DFT results

We ran PBEsol on ZrHf₄N₄ [I4/m] and found that its bulk modulus B_0 is 240 GPa. When quartz-type GeO₂ is calculated with QSGW, the theoretical minimum direct band gap is 7.939 eV. As measured, GeO2 (P3121) has a band gap of 6.6 eV (hexagonal, quartz type). We ran r²SCAN on ordered GaP₀.₂₅As₀.₅Sb₀.₂₅ [I4̄] and found that its lowest zone-centre optic mode frequency (negative when imaginary) is 78.95 cm-1. We ran HSE06 on Cs2Pb2O3 [I213] and found that its theoretical band-gap energy is 2.52 eV.